First-principles data

Within r²SCAN, As1 Li1 Na2 (P6₃/mmc) is found to have a me* of 0.15 m0.
Within r²SCAN, Ga1 In3 S1 Se2 Te1 (Pm) (remark: doubtful) is found to have a me* of 0.30 m0.
Within r2SCAN+rVV10, KFeO6Cl (P312) (remark: doubtful) is found to have a me* of 4.88 m0.
As2 S6 Ti1 (R3) was studied in r2SCAN+D3(BJ), where its me* equals 2.10 m0.
Within LDA, Al1 K1 S2 (R3̄m) is found to have a me* of 0.39 m0.
Al2 O8 P1 Ta1 (Cmmm) was studied in r2SCAN+D3(BJ) (remark: doubtful), where its me* equals 0.98 m0.
Within MN15-L, K1 Na1 P2 Zn2 (P3̄m1) (remark: doubtful) is found to have a me* of 0.67 m0.
Within PBEsol+D3(BJ), Be2Cd3STe4 (Imm2) is found to have a me* of 0.12 m0.
O1 Rb6 Te2 (P3̄m1) was studied in GGA-PBEsol, where its me* equals 0.25 m0.
Ba1 Hf1 S3 (C2/m) was studied in HSE, where its me* equals 0.37 m0.
Na2Ag2Br3I (P4/mmm) was studied in SG4, where its me* equals 0.22 m0.
F4 La1 Lu3 Te4 (Imm2) was studied in GGA-PBEsol, where its me* equals 0.24 m0.